Q: What does r²SCAN+rVV10 give for Si(OEt)4 adsorbed on hydroxylated monoclinic HfO2(001), with 7.6 bridging OH per nm² (molecular adsorption, coverage 0.95 nm⁻²)?
A: The shortest bond length between an O atom of the adsorbate and an Hf atom of the surface is 2.21 Å, the shortest bond length between an Si atom of the adsorbate and an O atom of the surface is 1.74 Å, the min. d(H···O), H-bond with surface O-H as the donor is 1.66 Å, the largest change in d(Si–O) from the free to the adsorbed molecule is 0.185 Å and the largest change in d(C–O) from the free to the adsorbed molecule is -0.017 Å.